DFT-r2SCAN predicts that a (10-17)-oriented surface of KBe4P3 [R-3m] has a specific surface energy of 0.5 J m-2. r²SCAN+rVV10 predicts that LaY2S4 [R-3m] has a bulk modulus B0 of 40 GPa. DFT-r2SCAN gives Be3GaAlSi6O18 [P-31c] (remark: with most of the surface rearranged) a weighted surface energy of the Wulff shape of 1.60 J m-2, an area fraction of the dominant facet family in the Wulff shape of 50 %, an ECS flatness of 1, an equilibrium crystal shape (ECS) elongation of 1.08, a Wulff shape sphericity Ψ of 0.94 and a formation energy of a 5 nm nanoparticle of -2.814 eV atom⁻¹. DFT-HSE06 predicts that Ag16PbBe8Ge7O32 [I-4] has a calculated VBM–CBM gap of 1.7 eV. DFT-r2SCAN predicts that LaMgCu [P-62m] has a shear modulus of 15 GPa and an elastic modulus (E) of 42 GPa. DFT-r2SCAN gives ordered Hf0.5Ti0.5Tl [I4/mmm] a cell volume per atom of 21 Å³/atom. DFT-r2SCAN gives Ca3IrIn5 [P-62m] a mass density of 6.53 g/cm^3, an energy relative to competing phases of 51 meV per atom, a crystal binding energy relative to isolated atoms of 3.35 eV atom⁻¹ and a density of states at the Fermi energy of 0.63 per eV per atom. r²SCAN+rVV10 predicts that Ba40MoCBi15O15 [Cm] has a ΔHf of -1.7 eV atom⁻¹.